DFT results

ordered Zr0.5Ti0.5O2 (Pmn21), (100)-oriented surface, thickness t = 3.9 Å
functional: DFT (PBEsol)
ionization energy: 7.61 eV

CoNiCu2Al6 (P3m1), (11-20) surface, 4.0 Å film
functional: DFT-LDA
WF: 4.63 eV

Cr, slab model of the (001) surface, approx. thickness 10 Å, Fe instead of the outermost Cr
functional: r2SCAN meta-GGA
remark: doubtful
DOS near E_F (about ±0.2 eV): 0.754 states/eV per atom
spin polarization near the Fermi level: -17.02 %
maximum spin magnetic moment on a single atom: 2.743 μ_B

Si2GeN4 (P1), neutral vacancy on the Si sublattice (site 8 of 8), 28-site supercell, all Δμ = 0 relative to the elemental phases
functional: PET-OMat-S (machine-learned potential)
defect formation enthalpy ΔH_f: 11.45 eV